{"formula": "F-capped α-cristobalite SiO₂ (101) facet (4.9 F per nm² before adsorption) loaded with 4.9 adsorbed HF per nm²", "case": "1.63 nm² cell", "xc": "r²SCAN+rVV10", "remark": "a rebuilt layer, which a real surface needn't reach; from a provisional projection", "mean ICOHP of the intact Si–O back bonds before modification, for surface Si bonded to 1 F of the added atoms [eV]": -9.08, "final-state average ICOHP of the unbroken back bonds to O of surface Si atoms having 1 added F neighbors [eV]": -9.27}
{"formula": "c-silicon", "case": "complex of substitutional indium and a monovacancy (In_Si–Vac_Si), charge -1, spin 1, about D3d symmetry, nucleus: Si with 4 Si at 2.35 to 2.36 Å, 3.91 Å from the atom with the most spin, mean of 12 alike", "xc": "PBEsol on HSE06 geometries", "remark": "rough, as it's sensitive to the k-mesh; the isotropic part lacks core polarization", "A_iso(²⁹Si) [MHz]": -3.17, "axial spin-dipolar term b of the ²⁹Si A-tensor (A∥ = a_iso + 2b) [MHz]": -1.22}
{"formula": "*CHNH₂ → *CHNH + *H over Co(0001)", "xc": "harmonic transition-state theory on optB88-vdW//rev-vdW-DF2", "remark": "the same calculation in rev-vdW-DF2 missed its lab check on barriers", "log10 of the forward rate constant in s⁻¹ at 200 °C": 4.9, "log10 of the forward rate constant in s⁻¹ at 300 °C": 6.3, "log10 of the forward rate constant in s⁻¹ at 400 °C": 7.3, "log10 of the reverse rate constant in s⁻¹ at 300 °C, per site at unit coverages": 1.1}
{"formula": "copper (Cu)", "sg": "Fm3̄m", "case": "Ti_Cu–Ti_Cu defect pair, 108-site supercell, 2.71 Å apart, on lattice sites 2.53 Å apart, sharing 4 host neighbours, parallel moments", "xc": "RPBE on rescaled r²SCAN geometries", "remark": "the same calculation in r2SCAN missed its lab check on indium's pairs in Cu and Ag; the interaction reaches far, so further shells and periodic images may matter", "binding energy (positive for attraction) [eV]": -0.034}
{"formula": "otherwise H-saturated Si(001)(2×1)", "case": "reaction Ge2H6(g) → GeH3* + GeH3* (dissociative adsorption; GeH3 goes to the Si atom and GeH3 to the P atom) at the two atoms of one dimer (bare Si and bare P), 2.36 nm² cell", "xc": "r²SCAN+rVV10", "remark": "not checked against measurements", "energy of adsorption before reaction, with negative values for bound states [eV]": -0.41, "reaction energy relative to the separated reactants [eV]": -0.79}
{"formula": "gaseous IrI(CO)", "case": "name: carbonyliodoiridium", "xc": "ωB97M-V//ωB97X-D3(BJ)", "remark": "not checked against measurements; a ground state's spin is unsure; probably a little low, as the bonds to iodine come out too short", "vertical electron affinity [eV]": 3.04}
{"formula": "polar Pca2₁ phase of Hf₀.₅Zr₀.₅O₂ with 3.12 cat.% Ga and 3.12 cat.% Ta", "case": "stress-free, one quasi-random Hf15Zr15GaTaO64 cell, single domain, axis 1 the long one and 3 along the polarization as counted from fluorite", "xc": "LDA", "remark": "not checked against measurements", "C11 [GPa]": 397, "C22 [GPa]": 398, "C33 [GPa]": 387, "C23 [GPa]": 134, "C13 [GPa]": 124, "C12 [GPa]": 158}
{"formula": "TS for C penetration into the Co/Si-terminated CoSi(100) surface", "case": "1.3 C atoms/nm², between its most stable site up to 2.15 Å deep and that 2.15 to 4.3 Å deep", "xc": "rev-vdW-DF2", "Δz of C from the topmost clean-surface atoms (positive outward) [angstrom]": -3.74, "nearest-neighbor C–Si distance [angstrom]": 1.85, "nearest-neighbor C–Co distance [angstrom]": 1.98, "QTAIM charge of C [e]": -1.97}
{"formula": "reaction SnHI₃(g) → SnI₃(g) + H(g)", "xc": "ωB97M-V//ωB97X-D3(BJ)", "remark": "not checked against measurements", "D_0 [eV]": 2.69}
{"formula": "first transition state in the aqueous cleavage of the Si-H bond of SiH(SiH3)2-H (a cluster model of silicon) by NH2O⁻", "case": "3 further explicit waters, etchant at 1 mol/L, associative path; at this point: Si-O forms", "xc": "ωB97M-V/SMD//B3LYP-D4", "Wiberg bond index (WBI) for the Si-H bond to the departing group": 0.87, "IAO-derived charge of the silicon center [e]": 0.26, "IAO partial charge of the leaving hydrogen atom [e]": -0.20, "Wiberg bond order (WBO) of the forming silicon–oxygen bond": 0.12}
{"formula": "the reaction MoO(OH)Cl* → Mo(OH)Cl* + O* on Mo/N-terminated β-Mo2N(001)", "xc": "RPBE//rev-vdW-DF2", "remark": "this method puts whole depositions too far uphill", "energy of reaction with all species adsorbed separately [eV]": 0.74}
{"formula": "amorphous TiO₂ surface bearing 4.1 OH groups per nm²", "case": "reaction O-H* + HfCl4 → O-HfCl3* + HCl at a full inhibitor layer of aniline (bound by aniline + OH* → C6H6N* + H2O; 2.7 per nm²), less one molecule per cell,, 1.46 nm² cell, gas at 10 Pa", "xc": "transition-state theory on HSE06-D3(BJ)//r²SCAN+rVV10", "remark": "not checked against measurements; one patch of a glass that a learned potential made; with estimated vibrations", "lg(r_net / s⁻¹) per site, competing pathways excluded, T = 150 °C": 0.8, "lg(r_net / s⁻¹) per site, competing pathways excluded, T = 250 °C": 3.3, "lg(r_net / s⁻¹) per site, competing pathways excluded, T = 350 °C": 4.0}
{"formula": "gaseous W(CO)(N2)⁺", "case": "sextet, cation of: carbonyl(dinitrogen)tungsten", "xc": "r²SCAN-D4//ωB97X-D3(BJ)", "electronic energy of the S = 3/2 state relative to the S = 5/2 state [eV]": 0.28}
{"formula": "freestanding (1̄11)-oriented monoclinic Hf₀.₅Zr₀.₅O₂ (P21/c) thin film with a thickness of 6 cation layers", "case": "Hf and Zr in alternate planes, bare, doped with 1 Si for Hf per 44 Å² cell, dopants in the outermost cation layer", "xc": "one-shot HSE06 on r²SCAN+rVV10 orbitals and geometries", "remark": "not checked against measurements; the k-mesh can miss a band edge", "ionisation potential of the dopant-side surface [eV]": 8.29, "ionisation energy of the far face [eV]": 7.58, "E_EA at the dopant-side face [eV]": 3.12, "E_EA at the face opposite the dopant side [eV]": 2.41, "theoretical band-gap energy (counting any surface states) [eV]": 5.17}
{"formula": "free-standing (0001) film of 9 cation layers cut from layered hexagonal (P63/mmc) AlN", "case": "indexed on a 3.3 × 3.3 × 4.1 Å cell, bare", "xc": "LDA on r²SCAN+rVV10 geometries", "remark": "not checked against measurements", "surface energy per unit area (mean of both faces) [J m⁻²]": 1.11, "relative energy (bulk P63mc wurtzite taken as zero) [meV per cation]": 322.4, "energy of the crystal that it was cut from relative to the bulk wurtzite (P63mc) phase [meV per cation]": 177.8, "absolute value of the vacuum-level discontinuity across the film [eV]": 0.00}
{"formula": "atomic Br adsorbed on fluorinated α-Al2O3(0001), with 15.3 bridging F per nm²", "case": "coverage 0.73 per nm²", "xc": "r²SCAN+rVV10", "net Bader charge of the adsorbate [e]": 0.01, "adsorption-induced vacuum level shift [eV]": 0.04, "size of the Hirshfeld-partitioned spin moment on the adsorbed species [μ_B]": 0.96}
{"formula": "In-Ga-Zn oxide (amorphous, 2:2:1 metal atomic ratio)", "case": "Zn atom (bonded to 4 O; to 3 O without the defect; 2.51 Å from the defect) at interstitial H (charge -1; as a hydroxyl; nearest metals In at 2.5 Å, Zn at 2.5 Å, In at 2.9 Å, Zn at 3.0 Å and In at 3.2 Å)", "xc": "r2SCAN", "remark": "such values missed their lab check; a learned potential made the glass; metals trap two of the electrons, and in HSE06 such forms are almost never as stable as charge +1; includes a lasting rearrangement of the glass", "⁶⁷Zn C_Q [MHz]": -13.9, "electric field gradient asymmetry parameter": 0.58}
{"formula": "gas-phase reaction ZrEt4 + H2S → ZrEt3(SH) + C2H6", "xc": "transition-state theory on ωB97M(2)//PBE0-D3(BJ)", "remark": "not checked against measurements; the barrier from the reactants' complex may be much higher", "log10 k_eff (s⁻¹) per molecule at 100 Pa co-reactant pressure and 200 °C": 0.4, "log10 k_eff (s⁻¹) per molecule at 100 Pa co-reactant pressure and 300 °C": 0.5, "log10 k_eff (s⁻¹) per molecule at 100 Pa co-reactant pressure and 400 °C": 0.7}
{"formula": "In-Ga-Zn oxide (amorphous, 1:3:2 metal atomic ratio)", "case": "O atom (bonded to 1 In and 2 Ga; 2.81 Å from the defect) at interstitial H (charge -1; as a hydroxyl; nearest metals Ga at 2.4 Å, Zn at 2.5 Å, In at 3.1 Å, Ga at 3.4 Å and Zn at 3.7 Å)", "xc": "HSE06 on r²SCAN geometries", "remark": "such values missed their lab check; a learned potential made the glass; it may ionize in a larger cell; metals trap two of the electrons, and in HSE06 such forms are almost never as stable as charge +1", "oxygen-17 quadrupolar coupling C_Q [MHz]": 4.50}
{"formula": "bilayer-stepped 4H-SiC(0001̄), otherwise H-saturated", "case": "reaction NH3(g) → NH2* + H* (dissociative adsorption; NH2 goes to the Si atom and H to the C atom) at an atom of a step's edge and the lower terrace's nearest (bare Si and bare C), 2.62 nm² cell", "xc": "rev-vdW-DF2//r²SCAN+rVV10", "remark": "not checked against measurements", "energy of adsorption before reaction, with negative values for bound states [eV]": -0.20, "reaction energy relative to the separated reactants [eV]": -3.82}
{"formula": "clean TiN (100) facet", "case": "reaction Ru(EtCp)2 → C14H17Ru* + H* (by C-H scission, on the surface's metal atoms; Ru(EtCp)2 = bis(ethylcyclopentadienyl)ruthenium) at a full inhibitor layer of hexafluoroacetylacetone (enol) (bound by Hhfac → C5HO2F6* + ½ H2; 2.8 per nm²), 1.78 nm² cell", "xc": "rev-vdW-DF2//r²SCAN+rVV10", "remark": "not checked against measurements; from a constrained structure, not a true saddle; its electronic state is in doubt", "transition-state energy referenced to the reactants at infinite separation [eV]": 3.11, "activation barrier from the adsorbed state [eV]": 3.63, "shift of the transition-state energy by the inhibitor, inhibited less uninhibited surface, each at its best site [eV]": 2.63}
{"formula": "the product complex of the gas-phase silylation Ir(Me-amd)(CO)2 + SiH4 → Ir(SiH3)(CO)2 + HMe-amd", "case": "singlet; HMe-amd: N,N'-dimethylacetamidine, Me-amd: N,N'-dimethylacetamidinate", "xc": "r²SCAN-D4//ωB97X-D3(BJ)", "remark": "not checked against measurements", "ΔH(298 K) relative to separated reactants [kJ mol⁻¹]": -60.4}
{"formula": "BaZnPb", "sg": "P63/mmc", "case": "r2SCAN structure", "xc": "HSE06 + Boltzmann transport with a constant mean free path", "remark": "not checked against measurements; its Fermi surface is small, so slight doping could change this greatly", "transverse orbital magnetoresistance Δρ/ρ at Bλ = 100 T nm (averaged over three axes) [%]": 4.4, "transverse orbital magnetoresistance Δρ/ρ at Bλ = 1000 T nm (averaged over three axes) [%]": 150, "orbital magnetoresistance with field parallel to current (average of three axes, B times mean free path = 100 T nm) [%]": 0.49, "orbital magnetoresistance with field parallel to current (average of three axes, B times mean free path = 1000 T nm) [%]": 4.3}
{"formula": "rutile TiO2", "case": "(100) film strained 50% of the way to the lattice of RhO2, space group Pnn2", "xc": "r²SCAN+rVV10", "remark": "not checked against measurements", "strain energy relative to the unstrained cell [meV per formula unit]": 19.7, "average biaxial stress (+ tensile, − compressive) [GPa]": 3.6, "imposed in-plane lattice strain via the basal cell edge (+ = tensile) [%]": -1.22, "in-plane strain ε_c imposed through lattice constant c (tensile > 0) [%]": 2.28}